| crystal | space group | case | method | remark | energy of formation [eV] |
|---|---|---|---|---|---|
| FePt$_{2}$V | P4/mmm, no. 123 | neutral Vac$_{V}$, 32-atom cell, chemical potentials of the pure elements | r²SCAN | doubtful | 1.84 |
| CSi$_{7}$Sn$_{8}$ | P1, no. 1 | neutral V$_{Sn}$ (site 2 of 8), 32-atom cell, chemical potentials of the pure elements | DFT-LDA | doubtful: it includes the strain energy of another functional's geometry | 1.71 |